DFT results

According to r2SCAN meta-GGA, L12 ScRh₃ has a mean linear CTE at 300 K of 9.8 10⁻⁶/K, a linear thermal expansivity α averaged over the range 300–1000 K of 10.3 10⁻⁶/K, an αL (full QHA, 300 K) of 10.3 10⁻⁶/K, an electronic contribution to the CTE of 0.1 10⁻⁶/K, a Gruneisen constant at 300 K of 2.17 and a (∂P/∂T)_V at 300 K of 5.9 MPa/K. At the r2SCAN+rVV10 level, CuSb₂Xe₄F₂₀ (I-4) shows a copper phonon band centre of 212 1/cm, an antimony phonon band centre of 241 1/cm, a xenon phonon band centre of 110 1/cm and a fluorine phonon band centre of 293 1/cm.